Simulation summary

- BiSc3O6 [R3, #146], under uniaxial strain of +0.5% in the [0001] direction: PBEsol mean strain normal to the load axis -0.121 %